DFT results

| formula | symmetry | case | theory | average DOS within approximately ±0.4 eV of the Fermi level [states/eV per atom] |
|---|---|---|---|---|
| CaPd4Bi2 | P42/mnm | Hf substituting for Ca, 1 in 4 | DFT (PBEsol) | 0.513 |